DFT results

Formula; Symmetry; System; Theory; Remark; Result
ScAlN2; P4/nmm; -; PBEsol on HSE06 bands + spin-orbit coupling; -; "μe along c at 300 K 1.966 cm²/Vs; hole drift mobility μp (∥ c, T = 300 K) 103.2 cm²/Vs"
BeSe; P-3m1; -; PBEsol on HSE06 bands + spin-orbit coupling; doubtful; μe along c at 300 K 36.79 cm²/Vs
GaNH2; R3m; -; PBEsol on HSE06 bands + spin-orbit coupling; -; μe along c at 300 K 125.2 cm²/Vs
chalcopyrite MgSiN2; -; -; PBEsol on HSE06 bands + spin-orbit coupling; doubtful; μe along c at 300 K 258.6 cm²/Vs
ScInN2; P4/nmm; -; PBEsol on HSE06 bands + spin-orbit coupling; -; "μe along c at 300 K 0.001 cm²/Vs; hole drift mobility μp (∥ c, T = 300 K) 2.885 cm²/Vs"
MgCdSeTe; R3m; 1 GPa; PBEsol on HSE06 bands + spin-orbit coupling; -; "μe along c at 300 K 487.9 cm²/Vs; Tr(μh)/3 at T = 300 K 91.72 cm²/Vs; basal-plane hole mobility at 300 K 131.9 cm²/Vs; hole drift mobility μp (∥ c, T = 300 K) 11.33 cm²/Vs"